DFT results

In2Ga2SeS3 (Fmm2, No. 42) by DFT (PBEsol) (remark: doubtful: the cell and its end members may not have kept one structure) -> ΔE_mix vs. I4/mcm InGaSe2 and I4/mcm InGaS2 3.178 meV atom⁻¹